Calculated properties

Ru(dmbd)(CO)3 adsorbed on Ru/Si-terminated CsCl-type RuSi(110), dmbd: 2,3-dimethylbutadiene / rev-vdW-DF2 (remark: this method missed its lab check on binding energies) / harmonic free energy of adsorption at 10 Pa (200 °C) 0.54 eV / harmonic free energy of adsorption at 10 Pa (300 °C) 0.82 eV / harmonic free energy of adsorption at 10 Pa (400 °C) 1.09 eV
supported Mo_3 cluster on Ru(0001) with a quarter-monolayer (2×2) adlayer of hcp-site O, minimum-energy surface-parallel geometry / r2SCAN+rVV10 (remark: the slab's magnetism may be an artefact) / shortest Mo-Mo distance within the cluster 2.36 Å / shortest distance to a surface O atom 2.13 Å / net Bader charge on the cluster 1.48 e / net Hirshfeld spin moment on the cluster 0.0 μB / adhesion energy against the free cluster frozen in this shape (positive if bound) 9.59 eV
HfF2⁺ + Cl + 2e⁻ channel in electron ionization of gaseous HfF2Cl / PBE0-D3(BJ)//ωB97X-D3(BJ) (remark: not checked against measurements) / thermochemical threshold energy at 0 K 12.76 eV
a single Mo adatom on Cu(111) with Ga in a quarter of its top layer / transition-state theory on r2SCAN+rVV10 (remark: not checked against measurements; the added element's arrangement is assumed; only a scale, as the barrier is under 3 kT) / rate per path of hopping in the easiest direction (250 °C) 9.1e+10 s⁻¹ / rate per path of hopping in the easiest direction (400 °C) 1.5e+11 s⁻¹
ordered Hf0.5Zr0.5O2 (space group Pc), H_i–Ta_Hf complex, polar orthorhombic phase, Hf and Zr in alternate (001) planes, charge 0, C1 symmetry, local vibrational mode: the 2nd highest of 3 / DFT (r2SCAN) / harmonic wavenumber 1268 cm-1 / harmonic wavenumber (D in place of the defect's H) 930 cm-1
SiH4 adsorbed on α-cristobalite SiO2(101) with 4.9 Si-CH3 per nm², coverage 0.61 × 10¹⁴ cm⁻², molecular state / RPA@PBEsol//r2SCAN+rVV10 (remark: not checked against measurements) / adsorption energy (negative if bound) -0.10 eV
RhSn2 (space group Cmce), r2SCAN-relaxed structure, b < c < a / hybrid DFT (HSE06) / ballistic conductance per area (across the (001) plane) 0.426 ×10¹⁵ S/m² / ballistic conductance per area (across the (100) plane) 0.164 ×10¹⁵ S/m² / ballistic conductance per area (across the (010) plane) 0.422 ×10¹⁵ S/m² / ballistic conductance per area (across the (110) plane) 0.386 ×10¹⁵ S/m² / ballistic conductance per area (across the (101) plane) 0.388 ×10¹⁵ S/m² / ballistic conductance per area (across the (011) plane) 0.397 ×10¹⁵ S/m²
ionizing electron–TaCl2(OH) collision producing TaCl2 + OH⁺ + 2e in the gas phase / B2GP-PLYP-D3(BJ)//ωB97X-D3(BJ) (remark: not checked against measurements; a ground state's spin is unsure) / thermochemical threshold energy at 0 K 18.40 eV